With GGA-PBE, we obtain for V₆O₁₃ (space group C2/m) a crystal density of 3.86 g/cm3, a decomposition energy ΔEd (compound minus competing phases) of -22 meV atom⁻¹, an atomisation energy per atom of 6.19 eV atom⁻¹ and a density of states at the Fermi energy of 0.37 per eV per atom. As measured, V6O13 (C2/m) has a density of 3.91 g/cm³.

Calculations on Ta₂BAs (space group P6₃/mmc) with GGA-PBE yield a formation energy of -0.64 eV atom⁻¹.

Calculations on Cs₃SbS₃ (space group R3c) with r2SCAN meta-GGA yield a formation energy of -1.16 eV atom⁻¹.

With GGA-PBE, we obtain for Pt₂ErSi (space group R3̄m) (remark: 4f moments left out) a magnetic moment per atom of 0.00 Bohr magnetons per atom.